Computed values

crystal & case & theory & remark & log10 of the net rate per site in s⁻¹, ignoring competing reactions (150 °C) & log10 of the net rate per site in s⁻¹, ignoring competing reactions (250 °C) & log10 of the net rate per site in s⁻¹, ignoring competing reactions (350 °C) \\
\hline
methylated amorphous SiO2 (a model of SiOCH), with 2.8 Si-CH3 and 1.4 OH per nm² & reaction [C2H3O2]* + Ru(C6H6)(chd) → [C2H3O2]Ru(C6H6)* + chd (Ru(C6H6)(chd) = (benzene)(1,3-cyclohexadiene)ruthenium) at a full inhibitor layer of acetic acid (bound by AcOH + OH* → C2H3O2* + H2O; 0.7 per nm²), 1.45 nm² cell, gas at 10 Pa & transition-state theory on rev-vdW-DF2//r2SCAN+rVV10 & not checked against measurements; from a constrained structure, not a true saddle; one patch of a glass that a learned potential made; the products lie above the transition state; the separated products may be too high; the slab may have a lower form; with estimated vibrations & -36.1 & -28.8 & -24.0 \\